We ran hybrid DFT (HSE06) on P4SY5 (I4/m, No. 87) and found that its N(E) within ~0.2 eV of EF is 0.158 states/eV per atom.
When a (0 0 1) slab of Ba2MoO4 (I4/mmm, No. 139) (20.2 Å thick layer) is calculated with OFR2, the N(E) within ~0.2 eV of EF is 0.468 states/eV per atom.
We ran DFT (r2SCAN) on a (10-10) slab of CoSn8 (P-62m, No. 189) (6.9 Å thick layer) (remark: doubtful) and found that its N(E) within ~0.2 eV of EF is 0.469 states/eV per atom.
When a (1 0 0) slab of AlMo (P4/nmm, No. 129) (4.8 Å thick layer) is calculated with r2SCAN+SOC, the N(E) within ~0.2 eV of EF is 0.800 states/eV per atom.
When a (1 1 0) slab of CoRuScZr (F-43m, No. 216) (8.9 Å thick layer) is calculated with hybrid DFT (HSE06), the N(E) within ~0.2 eV of EF is 0.602 states/eV per atom.
We ran DFT-PBEsol on a (1 1 0) slab of Ni3Pt2 (I4/mmm, No. 139) (5.7 Å thick layer) and found that its N(E) within ~0.2 eV of EF is 1.759 states/eV per atom, its DOS spin polarization near EF is -49.61 % and its maximum atom-resolved spin moment is 0.776 μB.
When a (1 1 0) slab of Ge2IrNi (Pmc21, No. 26) (9.1 Å thick layer) is calculated with TASK, the N(E) within ~0.2 eV of EF is 0.417 states/eV per atom.
When the (110) surface of NbMnFeAl (F-43m) (8.3 Å film) is calculated with TASK, the N(E) within ~0.2 eV of EF is 0.572 states/eV per atom, the DOS spin polarization near EF is -10.41 % and the maximum atom-resolved spin moment is 3.682 μB.